Simulation summary

Calculations on a slab cut parallel to the (010) plane of lead(II) carbonate (PbCO3) (≈8 Å thick, O → Se substitution at the outermost O sites) with PW91 yield a valence band maximum below the vacuum level of 5.0 eV.
Calculations on the In_Zn defect in H4N2SeZn (P21) (1 of 4 replaced) with WC (remark: doubtful: it includes the strain energy of another functional's geometry) yield a ΔE_sub of 1.5 eV.
With PBE, we obtain for the Cd_Pb defect in La5Pb3 (P63/mcm) (16.7% Cd-doped) a mean density of states in a window of roughly ±0.4 eV centred on E_F of 1.268 states/eV per atom.
With MACE-MPA-0 (machine-learned potential), we obtain for Y2AlGaO6 (R-3) a highest phonon frequency at q = 0 for the cell used in the calculation of 716.5 1/cm.
With PBE, we obtain for the Mo_Zr defect in ordered Zr0.25Ti0.75N (Cmmm) (1 of 4 replaced) a ΔE_sub of 2.6 eV.
Calculations on the ordered Sn0.25Si0.25Ge0.5(100) surface (Pmn21) (8.2 Å film with H-terminated surfaces) with r2SCAN yield a valence band maximum below the vacuum level of 4.7 eV.
With PBEsol, we obtain for the AlInMgO4(11-20) surface (R3m) (6.6 Å thin film) an average distance from each atom to its closest neighbor of 1.907 Å, a vertical distance between the film's topmost and bottommost nuclei of 5.255 Å and a shortest interatomic distance d_min of 1.778 Å.
With r2SCAN, we obtain for elpasolite F6FeNaRb2 a lattice parameter a of 8.422 Å. Experiment gives it a = 8.462 Å (elpasolite).